Computed values

At the HSE06 hybrid DFT level, interstitial hydrogen close to the interface of m-HfO2(001) with amorphous SiO2 (0.9 Å into the amorphous SiO2 from interface 1, bonded to 1 O at charge +1, bonded to 1 Si at charge -1) (remark: one site in one model; one charge is only metastable; the H stays a proton, with its electrons on the stack's own atoms; this method missed its lab check; includes rebonding) shows a vertical level above valence band of monoclinic HfO2 (charge 0 to +1) of 1.54 eV, a relaxation energy after the vertical transition (charge 0 to +1) of 4.37 eV and a mass-weighted displacement ΔQ between the charge states (+1/0) of 13.6 amu^½ Å.